{"formula": "XeF2 adsorbed on dehydrated a-SiO2 with strained, exposed Si sites and a free OH density of 1.4 nm⁻²", "case": "coverage 0.69 per nm², intact", "xc": "r2SCAN+rVV10", "remark": "one small patch, and a learned potential made the glass; the surface is metastable, as it has a lower form; at best metastable, as a reacted form is lower in r2SCAN+rVV10", "net Bader charge of the adsorbate [e]": 0.00, "adsorbate-induced shift of the vacuum level [eV]": -0.68}
{"formula": "adsorbed CH3C(CH)CH3 on Mo(110)", "xc": "rev-vdW-DF2", "net Bader charge of the adsorbate [e]": -0.86, "ΔWF on adsorption, 1.12 nm² per adsorbate [eV]": -0.47, "highest harmonic vibrational frequency of the adsorbate [cm-1]": 3002}
{"formula": "ZnCl adsorbed on Ru(0001)", "xc": "rev-vdW-DF2", "remark": "some starts fell apart, so it may be short-lived", "net Bader charge of the adsorbate [e]": 0.01, "ΔWF on adsorption, 1.02 nm² per adsorbate [eV]": 0.82, "highest harmonic vibrational frequency of the adsorbate [cm-1]": 401}
{"formula": "ethanethiol adsorbed on clean Ir(111)", "case": "coverage 0.98 per nm², intact", "xc": "r2SCAN+rVV10", "net Bader charge of the adsorbate [e]": 0.23, "ΔΦ_ads [eV]": -1.16}